Relaxed structures from a DFT study of these cases:
- an O vacancy with added 2 F near the interface of orthorhombic Hf0.5Zr0.5O2(100) on amorphous Al2O3
- an O vacancy near the interface of orthorhombic Hf0.5Zr0.5O2(100) on amorphous Al2O3

They can include metastable forms and reference structures, such as a clean host or a free molecule. Learned potentials proposed many of the starting structures, and made any amorphous part.

A periodic cell (Al54F2Hf25O180Zr25), relaxed in r2SCAN:
286
Lattice="11.3069 0 0 0.0483 11.343 0 0 0 24.4208" pbc="T T T"
O 7.099 3.954 0.023
O 6.18 1.598 0.075
O 3.607 8.187 0.113
O 7.519 8.692 0.112
O 4.469 10.79 0.092
O 1.365 3.404 0.153
O 4.684 4.486 0.217
O 8.606 6.115 0.153
O 10.07 10.077 0.384
O 8.998 2.179 0.523
O 11.114 6.446 0.519
O 1.793 10.98 0.532
Zr 6.415 11.099 0.922
Zr 4.131 6.391 1.047
Zr 1.899 1.646 1.124
Zr 8.855 4.247 1.138
Zr 11.092 8.315 1.23
Hf 5.53 3.046 1.448
Hf 1.066 5.066 1.411
Hf 9.87 0.612 1.544
Hf 7.54 7.212 1.497
Hf 3.242 9.738 1.453
O 3.776 1.825 1.795
O 8.157 10.948 1.965
O 10.639 4.049 2.074
O 1.541 8.6 2.067
O 5.921 6.162 2.219
O 9.43 7.921 2.417
O 0.407 1.138 2.493
O 7.299 3.414 2.55
O 2.786 5.642 2.526
O 5.082 10.216 2.466
O 6.058 1.22 2.691
O 3.86 8.001 2.73
O 1.623 3.397 2.776
O 8.361 5.672 2.796
O 10.568 10.27 2.866
O 0.366 6.415 3.099
O 7.084 8.539 3.104
O 2.639 10.941 3.124
O 9.388 1.76 3.221
O 4.867 3.938 3.213
Zr 4.342 0.651 3.711
Zr 8.789 9.663 3.699
Zr 11.136 2.897 3.774
Zr 2.107 7.439 3.784
Zr 6.58 5.136 3.859
Hf 7.55 1.85 4.061
Hf 3.061 4.095 4.102
Hf 9.872 6.38 4.067
Hf 5.317 8.669 4.08
Hf 0.798 10.905 4.095
O 3.165 2.03 4.62
O 0.938 8.869 4.65
O 7.709 11.124 4.624
O 9.996 4.348 4.663
O 5.433 6.627 4.689
O 0.141 1.286 5.13
O 2.405 5.834 5.126
O 9.208 8.106 5.091
O 4.682 10.403 5.124
O 6.933 3.538 5.181
O 5.793 1.315 5.361
O 1.3 3.564 5.405
O 8.086 5.843 5.388
O 3.546 8.141 5.384
O 10.362 10.382 5.443
O 8.836 2.033 5.827
O 4.341 4.304 5.832
O 11.122 6.58 5.815
O 6.617 8.861 5.806
O 2.082 11.091 5.84
Zr 1.944 1.798 6.403
Zr 8.744 4.094 6.409
Zr 4.226 6.38 6.401
Zr 11.003 8.644 6.404
Zr 6.504 10.917 6.383
Hf 9.976 0.629 6.724
Hf 5.486 2.888 6.729
Hf 0.964 5.16 6.716
Hf 7.763 7.437 6.708
Hf 3.26 9.714 6.741
O 6.081 6.273 7.246
O 3.783 1.721 7.292
O 10.577 4.014 7.309
O 1.534 8.606 7.303
O 8.312 10.828 7.311
O 0.452 1.118 7.735
O 2.729 5.676 7.706
O 7.249 3.428 7.76
O 9.52 7.961 7.767
O 5.052 10.214 7.809
O 6.146 1.168 8.026
O 8.45 5.683 8.011
O 3.911 7.972 8.005
O 1.609 3.404 8.051
O 10.636 10.216 8.057
O 9.394 1.806 8.471
O 4.894 3.998 8.48
O 0.381 6.304 8.467
O 7.162 8.526 8.463
O 2.689 10.811 8.517
Zr 4.393 0.602 9.049
Zr 11.106 2.893 9.049
Zr 6.612 5.185 9.018
Zr 2.133 7.401 9.009
Zr 8.828 9.731 9.09
Hf 9.89 6.408 9.349
Hf 0.824 10.825 9.303
Hf 7.587 1.907 9.39
Hf 3.095 4.03 9.358
Hf 5.377 8.606 9.409
O 5.371 6.568 9.831
O 3.186 1.986 9.923
O 0.923 8.803 9.935
O 10.089 4.406 10.037
O 7.743 11.226 9.966
O 2.474 5.76 10.231
O 0.177 1.21 10.282
O 7.028 3.633 10.353
O 9.313 8.131 10.423
O 4.745 10.355 10.528
O 8.067 5.93 10.575
O 5.742 1.384 10.709
O 1.308 3.513 10.733
O 3.514 8.091 10.675
O 10.355 10.44 10.684
O 6.83 8.937 11.008
O 8.889 2.096 11.117
O 4.367 4.249 11.2
O 11.095 6.628 11.24
O 2.075 10.923 11.216
Zr 1.883 1.583 11.534
Zr 4.074 6.282 11.638
Zr 8.635 4.197 11.698
Zr 11.071 8.743 11.66
Zr 6.547 10.905 11.703
Hf 7.887 7.442 11.935
Hf 0.735 5.029 11.951
Hf 10.001 0.739 12.076
Hf 3.394 9.573 12.124
Hf 5.318 2.772 12.228
O 5.906 6.903 12.321
O 10.436 4.104 12.74
O 2.311 5.93 12.73
O 8.472 10.762 12.651
O 0.357 1.671 12.838
O 3.42 1.993 12.767
O 1.463 8.605 12.83
O 7.075 3.447 12.971
O 8.312 5.79 13.138
O 6.139 0.929 13.22
O 9.593 8.184 13.197
O 5.232 9.766 13.182
O 10.952 10.385 13.345
O 3.778 7.705 13.416
O 9.35 1.998 13.825
Al 5.542 7.784 13.88
F 7.299 8.245 13.862
O 2.891 10.453 13.911
O 1.363 3.841 14.008
Al 9.278 9.888 14.039
Al 10.966 2.896 14.108
O 4.428 3.874 14.05
Al 2.095 7.155 14.072
Al 2.933 2.924 14.224
Al 1.231 9.905 14.297
Al 7.877 2.749 14.364
O 0.3 6.427 14.444
Al 6.513 0.286 14.827
Al 7.651 5.745 14.779
O 5.907 6.113 14.762
Al 10.145 7.377 14.785
Al 4.256 9.966 15.017
Al 4.466 5.187 15.192
O 8.006 10.575 15.199
O 2.759 5.829 15.345
O 1.663 8.396 15.323
F 0.16 1.788 15.383
O 7.996 4.154 15.447
Al 0.928 5.013 15.421
O 7.014 1.795 15.504
O 5.322 8.53 15.472
O 10.187 9.048 15.506
O 10.675 4.127 15.587
O 2.735 2.102 15.658
O 8.86 6.65 15.748
O 0.934 10.879 15.774
O 5.181 11.276 15.801
Al 1.578 1.099 16.432
O 3.332 9.889 16.532
Al 9.303 4.059 16.674
Al 11.131 9.963 16.724
O 4.47 4.886 16.936
Al 8.307 10.308 16.94
Al 6.138 8.177 17.004
Al 2.279 8.634 16.983
Al 7.324 1.982 17.2
O 1.195 5.218 17.236
O 9.072 2.376 17.255
O 7.884 8.658 17.337
O 6.638 6.485 17.419
Al 2.947 5.634 17.498
O 9.891 10.932 17.49
Al 4.33 11.047 17.467
O 7.371 0.282 17.747
Al 8.54 6.913 17.72
O 2.744 0.609 17.81
O 0.507 1.493 17.827
O 3.118 7.351 17.805
O 6.444 3.211 17.932
Al 5.962 4.865 17.901
O 0.8 9.118 17.906
O 5.367 9.424 17.941
O 8.889 5.102 18.024
Al 10.146 1.282 18.142
O 10.345 7.12 18.275
Al 0.233 5.818 18.611
O 5.084 0.346 18.947
Al 1.679 1.064 19.166
O 3.129 5.314 19.311
Al 0.074 8.291 19.358
Al 6.892 0.076 19.451
O 1.222 6.933 19.542
Al 4.976 9.195 19.602
O 10.819 4.671 19.739
O 5.879 4.956 19.663
O 7.968 6.85 19.721
O 10.137 2.04 19.778
O 1.67 2.814 19.802
Al 3.063 7.212 19.781
O 3.208 9.177 19.847
O 4.978 7.466 19.89
Al 9.021 5.115 19.956
O 0.544 11.176 20.01
O 8.685 0.103 20.143
O 9.851 8.892 20.142
O 4.443 2.836 20.314
O 8.112 3.671 20.331
Al 3.038 3.862 20.264
Al 6.308 6.47 20.348
Al 4.478 1.081 20.422
O 6.766 1.616 20.356
Al 0.044 3.137 20.395
Al 6.26 3.376 20.428
O 6.36 10.014 20.354
O 2.803 0.518 20.495
Al 8.553 1.922 20.658
Al 2.054 10.233 20.746
Al 10.236 10.598 20.66
O 0.846 8.907 20.994
Al 8.902 7.706 21.139
O 9.316 5.991 21.548
O 3.047 7.154 21.823
O 5.014 0.315 21.971
O 2.501 4.286 21.953
O 7.742 8.73 22.038
O 0.168 2.739 22.117
O 6.435 6.268 22.083
Al 6.324 10.303 22.099
O 6.182 3.541 22.253
O 8.69 2.051 22.428
Al 0.267 8.101 22.425
O 2.778 10.098 22.424
O 10.3 10.554 22.417
O 0.456 6.34 22.453
Al 2.119 5.892 22.65
O 5.295 8.905 22.573
Al 3.591 8.553 22.8
Al 1.751 2.967 22.901
O 9.857 7.977 22.906
Al 3.64 0.148 23.087
Al 6.589 7.793 23.115
Al 7.213 2.504 23.341
Al 10.045 5.994 23.284
O 2.703 1.593 23.382
Al 10.151 2.458 23.427
Al 6.037 4.992 23.393
Al 8.848 9.589 23.404
O 7.426 10.876 23.394
O 10.016 4.22 23.768
O 0.809 8.928 23.845
Al 0.245 10.673 23.82
O 11.135 1.09 24.229
O 5.905 6.693 24.33
O 2.405 5.838 24.382

A periodic cell (Al54F2Hf25O180Zr25, charge +1, net moment 1 μB), relaxed in r2SCAN:
286
Lattice="11.3069 0 0 0.0483 11.343 0 0 0 24.4208" pbc="T T T"
O 6.195 1.595 0.094
O 7.105 3.967 0.058
O 3.613 8.195 0.103
O 7.509 8.71 0.11
O 4.486 10.779 0.087
O 1.395 3.412 0.176
O 4.689 4.487 0.218
O 8.616 6.127 0.157
O 10.073 10.094 0.374
O 8.963 2.178 0.484
O 11.123 6.46 0.519
O 1.809 10.991 0.52
Zr 6.422 11.095 0.933
Zr 4.138 6.395 1.044
Zr 1.908 1.647 1.139
Zr 8.863 4.263 1.148
Zr 11.094 8.334 1.225
Hf 1.073 5.076 1.418
Hf 9.868 0.625 1.541
Hf 5.538 3.047 1.455
Hf 7.54 7.223 1.496
Hf 3.247 9.738 1.454
O 3.786 1.823 1.801
O 8.167 10.951 1.964
O 10.65 4.038 2.069
O 1.544 8.601 2.062
O 5.926 6.168 2.223
O 9.438 7.928 2.414
O 0.409 1.141 2.494
O 2.796 5.643 2.527
O 5.085 10.217 2.466
O 7.308 3.416 2.563
O 6.066 1.218 2.699
O 3.864 8.003 2.727
O 1.629 3.399 2.787
O 8.368 5.68 2.795
O 10.576 10.274 2.852
O 0.373 6.405 3.105
O 7.091 8.545 3.105
O 2.642 10.946 3.119
O 9.39 1.766 3.212
O 4.875 3.939 3.219
Zr 4.35 0.649 3.713
Zr 8.802 9.665 3.699
Zr 11.144 2.897 3.779
Zr 2.113 7.435 3.783
Zr 6.589 5.135 3.86
Hf 7.554 1.851 4.066
Hf 3.068 4.093 4.107
Hf 9.879 6.38 4.069
Hf 5.323 8.663 4.08
Hf 0.803 10.902 4.091
O 3.172 2.028 4.626
O 0.942 8.866 4.646
O 7.715 11.123 4.624
O 10.001 4.347 4.664
O 5.44 6.623 4.695
O 0.148 1.282 5.13
O 2.411 5.831 5.13
O 9.213 8.104 5.09
O 4.688 10.398 5.124
O 6.937 3.538 5.189
O 5.797 1.312 5.365
O 1.303 3.559 5.411
O 8.093 5.84 5.39
O 3.551 8.136 5.383
O 10.364 10.378 5.431
O 8.846 2.031 5.826
O 4.342 4.298 5.845
O 11.127 6.575 5.817
O 6.621 8.855 5.809
O 2.088 11.085 5.839
Zr 1.954 1.792 6.4
Zr 8.75 4.09 6.409
Zr 4.23 6.373 6.403
Zr 11.01 8.639 6.396
Zr 6.51 10.912 6.379
Hf 9.984 0.623 6.716
Hf 5.493 2.882 6.733
Hf 0.969 5.156 6.718
Hf 7.76 7.431 6.708
Hf 3.267 9.707 6.738
O 3.789 1.715 7.303
O 10.583 4.008 7.319
O 6.084 6.263 7.257
O 1.541 8.596 7.303
O 8.321 10.822 7.307
O 0.458 1.112 7.737
O 2.735 5.666 7.716
O 7.258 3.417 7.767
O 9.521 7.956 7.764
O 5.058 10.203 7.809
O 6.156 1.156 8.023
O 8.452 5.672 8.016
O 3.914 7.962 8.008
O 10.649 10.207 8.043
O 1.62 3.39 8.052
O 9.404 1.792 8.472
O 4.905 3.98 8.499
O 0.383 6.303 8.463
O 7.165 8.516 8.471
O 2.697 10.805 8.518
Zr 4.404 0.586 9.043
Zr 11.117 2.876 9.046
Zr 6.618 5.169 9.023
Zr 2.133 7.394 9.003
Zr 8.841 9.726 9.074
Hf 9.885 6.412 9.336
Hf 0.832 10.819 9.294
Hf 7.595 1.895 9.384
Hf 3.099 4.008 9.36
Hf 5.379 8.587 9.408
O 5.368 6.547 9.844
O 3.214 1.97 9.949
O 0.928 8.804 9.931
O 7.743 11.207 9.963
O 10.14 4.414 10.062
O 2.45 5.738 10.242
O 0.193 1.195 10.294
O 7.045 3.617 10.363
O 9.298 8.129 10.419
O 4.745 10.336 10.533
O 8.086 5.904 10.585
O 5.758 1.368 10.704
O 1.328 3.476 10.716
O 3.507 8.07 10.678
O 10.352 10.438 10.666
O 6.812 8.906 11.028
O 8.916 2.091 11.106
O 4.358 4.225 11.237
O 11.098 6.653 11.203
O 2.08 10.906 11.228
Zr 1.9 1.565 11.542
Zr 4.072 6.264 11.643
Zr 11.063 8.746 11.642
Zr 8.664 4.173 11.705
Zr 6.555 10.878 11.688
Hf 0.741 5.053 11.843
Hf 7.88 7.412 11.94
Hf 10.019 0.729 12.068
Hf 3.391 9.55 12.124
Hf 5.337 2.735 12.22
O 5.904 6.862 12.338
O 8.479 10.755 12.642
O 10.509 4.122 12.739
O 2.293 5.859 12.749
O 0.375 1.662 12.85
O 3.427 1.954 12.827
O 1.45 8.569 12.837
O 7.075 3.432 12.97
O 6.131 0.9 13.203
O 8.33 5.755 13.155
O 9.584 8.154 13.177
O 5.216 9.736 13.205
O 10.95 10.364 13.328
O 3.768 7.661 13.405
O 9.36 2.028 13.79
Al 5.533 7.763 13.889
F 7.288 8.221 13.87
O 2.871 10.435 13.92
Al 9.275 9.852 14.018
Al 10.975 2.9 14.102
O 1.412 3.749 14.146
O 4.475 3.805 14.147
Al 2.094 7.111 14.083
Al 2.986 2.897 14.261
Al 1.217 9.851 14.281
Al 7.884 2.74 14.36
O 0.309 6.402 14.482
Al 6.52 0.249 14.797
Al 7.657 5.702 14.796
O 5.916 6.094 14.781
Al 10.13 7.327 14.762
Al 4.231 9.945 15.019
Al 4.48 5.175 15.225
O 7.993 10.523 15.173
O 1.707 8.376 15.331
F 0.095 1.731 15.378
O 2.775 5.813 15.36
O 7.039 1.751 15.477
O 8.016 4.113 15.476
Al 0.929 4.99 15.459
O 5.272 8.5 15.491
O 10.196 8.995 15.468
O 10.682 4.086 15.616
O 8.853 6.626 15.75
O 2.567 2.19 15.792
O 0.901 10.822 15.76
O 5.162 11.28 15.764
Al 1.391 1.043 16.428
O 3.317 9.927 16.578
Al 9.32 3.984 16.722
Al 11.1 9.892 16.712
Al 8.281 10.261 16.914
O 4.461 4.858 16.963
Al 6.117 8.138 17.015
Al 2.291 8.629 16.995
Al 7.333 1.957 17.173
O 9.074 2.308 17.339
O 1.207 5.213 17.259
O 7.861 8.617 17.319
O 6.632 6.449 17.433
Al 4.401 11.046 17.443
Al 2.956 5.64 17.514
O 9.859 10.847 17.464
O 7.329 0.243 17.688
O 2.775 0.745 17.688
Al 8.545 6.886 17.703
O 3.152 7.357 17.806
O 0.417 1.359 17.869
O 6.442 3.182 17.893
Al 5.96 4.83 17.917
O 0.815 9.127 17.911
O 5.386 9.436 17.94
O 8.929 5.087 18.032
Al 10.04 1.139 18.327
O 10.349 7.141 18.262
Al 0.236 5.842 18.61
O 5.091 0.388 18.921
Al 1.646 1.113 19.167
O 3.147 5.335 19.327
Al 6.905 0.107 19.403
Al 0.072 8.299 19.355
O 1.239 6.96 19.526
Al 5.013 9.196 19.612
O 5.879 4.928 19.678
O 7.983 6.835 19.724
O 10.2 2.14 19.838
O 1.693 2.849 19.773
O 10.847 4.737 19.78
Al 3.081 7.223 19.787
O 3.238 9.185 19.845
O 8.838 0.2 19.901
O 5.011 7.469 19.883
Al 9.039 5.139 19.97
O 0.557 11.196 20.024
O 9.844 8.904 20.143
O 4.465 2.834 20.344
O 8.113 3.707 20.339
Al 3.073 3.881 20.272
Al 6.322 6.449 20.348
O 6.406 10.057 20.337
O 2.819 0.506 20.387
Al 4.485 1.083 20.415
O 6.828 1.607 20.356
Al 0.096 3.219 20.437
Al 6.282 3.37 20.486
Al 8.604 1.995 20.65
Al 2.066 10.236 20.731
Al 10.27 10.592 20.658
O 0.838 8.928 20.986
Al 8.904 7.711 21.149
O 9.315 6.003 21.572
O 3.047 7.179 21.813
O 5.001 0.314 21.953
O 2.529 4.309 21.954
O 7.737 8.731 22.033
O 0.224 2.783 22.144
O 6.427 6.258 22.086
Al 6.323 10.319 22.094
O 6.234 3.512 22.294
O 8.739 2.051 22.413
Al 0.271 8.112 22.422
O 2.782 10.128 22.405
O 10.276 10.586 22.407
O 0.464 6.354 22.45
O 5.293 8.913 22.541
Al 2.128 5.915 22.65
Al 3.589 8.576 22.796
Al 1.8 3 22.93
O 9.863 8 22.906
Al 3.653 0.157 23.106
Al 6.581 7.796 23.108
Al 10.053 6.006 23.297
O 2.731 1.608 23.376
Al 7.298 2.489 23.41
Al 10.186 2.475 23.421
Al 6.051 4.981 23.405
Al 8.842 9.601 23.404
O 7.432 10.893 23.375
O 10.027 4.23 23.778
O 0.816 8.952 23.831
Al 0.245 10.692 23.814
O 11.144 1.108 24.236
O 5.914 6.699 24.334
O 2.41 5.848 24.381

A periodic cell (Al54F2Hf25O180Zr25, charge +2), relaxed in r2SCAN:
286
Lattice="11.3069 0 0 0.0483 11.343 0 0 0 24.4208" pbc="T T T"
O 7.104 3.982 0.029
O 6.179 1.611 0.076
O 3.613 8.177 0.116
O 7.562 8.664 0.093
O 4.48 10.78 0.097
O 1.376 3.4 0.158
O 4.68 4.498 0.204
O 8.663 6.118 0.182
O 10.078 10.077 0.38
O 8.966 2.167 0.502
O 11.122 6.451 0.477
O 1.801 10.975 0.522
Zr 6.411 11.123 0.951
Zr 1.903 1.638 1.132
Zr 4.142 6.402 1.068
Zr 8.857 4.221 1.167
Zr 11.094 8.363 1.27
Hf 1.079 5.047 1.435
Hf 9.87 0.612 1.547
Hf 5.521 3.046 1.459
Hf 7.547 7.223 1.521
Hf 3.255 9.739 1.464
O 3.78 1.831 1.791
O 8.165 10.94 1.964
O 10.647 4.047 2.071
O 1.552 8.607 2.07
O 5.919 6.176 2.226
O 9.436 7.912 2.418
O 0.407 1.133 2.495
O 2.795 5.639 2.528
O 5.091 10.218 2.473
O 7.298 3.412 2.551
O 6.059 1.224 2.688
O 3.865 8.002 2.732
O 1.624 3.398 2.78
O 8.36 5.671 2.793
O 10.584 10.246 2.848
O 0.364 6.421 3.071
O 7.093 8.541 3.102
O 2.644 10.948 3.116
O 9.388 1.766 3.208
O 4.87 3.945 3.212
Zr 4.347 0.647 3.728
Zr 8.8 9.664 3.718
Zr 11.143 2.888 3.791
Zr 2.113 7.435 3.796
Zr 6.584 5.131 3.874
Hf 7.554 1.847 4.074
Hf 3.067 4.089 4.117
Hf 9.878 6.371 4.079
Hf 5.324 8.667 4.093
Hf 0.807 10.9 4.101
O 3.169 2.029 4.621
O 0.943 8.864 4.646
O 7.712 11.123 4.62
O 10 4.343 4.658
O 5.443 6.624 4.692
O 0.143 1.28 5.13
O 2.406 5.83 5.127
O 9.211 8.098 5.091
O 4.684 10.4 5.128
O 6.935 3.536 5.184
O 5.798 1.312 5.362
O 1.303 3.557 5.408
O 8.093 5.837 5.39
O 3.554 8.136 5.384
O 10.36 10.376 5.43
O 8.842 2.029 5.82
O 4.346 4.302 5.833
O 11.132 6.574 5.804
O 6.625 8.859 5.803
O 2.086 11.085 5.835
Zr 1.948 1.792 6.412
Zr 8.746 4.088 6.42
Zr 4.227 6.375 6.412
Zr 11.006 8.639 6.406
Zr 6.505 10.914 6.393
Hf 9.977 0.622 6.727
Hf 5.488 2.883 6.739
Hf 0.966 5.153 6.724
Hf 7.763 7.431 6.716
Hf 3.261 9.708 6.748
O 3.787 1.716 7.293
O 10.579 4.01 7.31
O 6.082 6.269 7.25
O 1.536 8.598 7.301
O 8.316 10.822 7.307
O 0.454 1.111 7.735
O 2.733 5.668 7.712
O 7.253 3.421 7.766
O 9.523 7.954 7.765
O 5.056 10.207 7.812
O 6.15 1.16 8.025
O 8.449 5.677 8.015
O 3.91 7.965 8.009
O 10.641 10.21 8.05
O 1.611 3.396 8.052
O 9.397 1.798 8.468
O 4.897 3.991 8.484
O 0.381 6.302 8.461
O 7.165 8.521 8.468
O 2.692 10.807 8.516
Zr 6.613 5.176 9.026
Zr 2.132 7.394 9.012
Zr 4.396 0.594 9.052
Zr 11.109 2.884 9.052
Zr 8.835 9.726 9.087
Hf 9.889 6.404 9.348
Hf 0.827 10.82 9.303
Hf 7.591 1.9 9.392
Hf 3.096 4.022 9.362
Hf 5.379 8.598 9.413
O 5.371 6.56 9.838
O 3.196 1.979 9.929
O 0.926 8.801 9.935
O 10.102 4.404 10.041
O 7.747 11.216 9.966
O 2.461 5.752 10.241
O 0.183 1.203 10.286
O 7.023 3.622 10.365
O 9.309 8.128 10.425
O 4.746 10.347 10.536
O 8.072 5.92 10.582
O 5.751 1.372 10.705
O 1.315 3.499 10.728
O 3.514 8.083 10.68
O 10.357 10.435 10.681
O 6.821 8.925 11.022
O 8.899 2.094 11.115
O 4.363 4.244 11.205
O 11.098 6.632 11.23
O 2.077 10.915 11.222
Zr 1.892 1.576 11.536
Zr 4.076 6.275 11.641
Zr 8.647 4.189 11.702
Zr 11.07 8.739 11.654
Zr 6.555 10.898 11.699
Hf 0.744 5.034 11.919
Hf 7.889 7.433 11.939
Hf 10.008 0.733 12.071
Hf 3.392 9.567 12.119
Hf 5.337 2.766 12.21
O 5.91 6.885 12.333
O 8.477 10.757 12.65
O 10.459 4.108 12.736
O 2.311 5.909 12.743
O 0.363 1.666 12.841
O 3.431 1.987 12.778
O 1.463 8.596 12.836
O 7.08 3.45 12.973
O 8.331 5.785 13.148
O 6.151 0.926 13.216
O 9.595 8.178 13.2
O 5.227 9.762 13.207
O 3.779 7.695 13.418
O 10.956 10.381 13.351
O 9.353 2.006 13.825
Al 5.543 7.781 13.883
F 7.297 8.241 13.875
O 2.886 10.453 13.92
O 1.38 3.82 14.034
Al 9.28 9.879 14.032
Al 10.969 2.895 14.096
O 4.454 3.867 14.066
Al 2.101 7.143 14.075
Al 2.959 2.938 14.213
Al 1.229 9.886 14.282
Al 7.875 2.745 14.364
O 0.31 6.424 14.466
Al 6.524 0.281 14.816
Al 7.659 5.736 14.779
O 5.919 6.121 14.779
Al 10.145 7.364 14.78
Al 4.264 9.964 14.987
Al 4.484 5.185 15.199
O 8.01 10.568 15.197
O 1.686 8.392 15.328
F 0.16 1.764 15.376
Al 0.935 5.002 15.426
O 2.775 5.819 15.364
O 7.008 1.791 15.509
O 7.992 4.146 15.459
O 5.297 8.521 15.487
O 10.189 9.036 15.509
O 10.684 4.11 15.589
O 2.695 2.158 15.688
O 8.866 6.639 15.759
O 0.959 10.853 15.78
O 5.181 11.273 15.789
Al 1.541 1.092 16.405
O 3.35 9.881 16.567
Al 9.31 4.049 16.669
Al 11.135 9.941 16.721
O 4.49 4.863 16.942
Al 8.32 10.297 16.931
Al 6.142 8.164 17.002
Al 2.277 8.607 16.989
Al 7.339 1.973 17.198
O 1.206 5.2 17.242
O 9.084 2.365 17.256
O 7.88 8.653 17.341
O 6.644 6.48 17.434
Al 2.961 5.617 17.486
O 9.903 10.919 17.488
Al 4.389 11.05 17.455
O 7.382 0.27 17.743
Al 8.55 6.903 17.706
O 2.776 0.622 17.751
O 0.519 1.455 17.828
O 3.128 7.336 17.811
Al 5.977 4.856 17.909
O 0.808 9.107 17.91
O 5.363 9.426 17.94
O 6.47 3.195 17.974
O 8.891 5.088 18.025
Al 10.148 1.265 18.143
O 10.354 7.101 18.282
Al 0.249 5.802 18.611
O 5.103 0.371 18.932
Al 1.69 1.055 19.163
O 3.138 5.303 19.31
Al 6.914 0.074 19.449
Al 0.077 8.277 19.354
O 1.232 6.923 19.55
Al 4.973 9.178 19.61
O 10.831 4.663 19.742
O 5.888 4.947 19.673
O 7.985 6.835 19.73
O 10.144 2.035 19.774
O 1.681 2.798 19.795
Al 3.075 7.192 19.783
O 3.21 9.158 19.845
Al 9.037 5.117 19.933
O 4.99 7.454 19.891
O 0.559 11.168 20.009
O 8.698 0.092 20.14
O 9.859 8.886 20.135
O 4.451 2.826 20.329
O 8.126 3.669 20.338
Al 3.045 3.853 20.266
Al 6.322 6.462 20.349
Al 4.497 1.071 20.431
O 6.782 1.608 20.361
Al 0.055 3.127 20.396
Al 6.26 3.362 20.425
O 6.341 10.028 20.352
O 2.829 0.49 20.451
Al 8.567 1.902 20.663
Al 2.065 10.22 20.745
Al 10.25 10.587 20.657
O 0.848 8.897 20.991
Al 8.907 7.709 21.139
O 9.331 5.971 21.549
O 3.051 7.147 21.826
O 5.015 0.309 21.98
O 2.502 4.282 21.952
O 7.739 8.742 22.018
O 0.178 2.734 22.117
O 6.461 6.267 22.087
Al 6.325 10.302 22.108
O 6.219 3.538 22.252
O 8.707 2.047 22.422
Al 0.261 8.107 22.428
O 2.781 10.092 22.422
O 10.318 10.547 22.414
O 0.452 6.336 22.457
Al 2.126 5.885 22.65
O 5.301 8.897 22.575
Al 3.597 8.548 22.805
Al 1.758 2.961 22.907
O 9.849 7.971 22.874
Al 3.645 0.141 23.102
Al 6.604 7.795 23.116
Al 10.056 5.974 23.289
O 2.705 1.585 23.376
Al 7.253 2.506 23.375
Al 10.163 2.454 23.425
Al 6.041 4.994 23.39
Al 8.855 9.589 23.402
O 7.43 10.868 23.408
O 10.014 4.208 23.774
Al 0.258 10.677 23.82
O 0.802 8.918 23.854
O 11.133 1.092 24.237
O 5.933 6.686 24.336
O 2.394 5.838 24.391
